CuSnO2 (P4mm) by PBE+D3(BJ) (remark: doubtful) → mean density of states in a window of roughly ±0.2 eV centred on E_F 0.382 states/eV per atom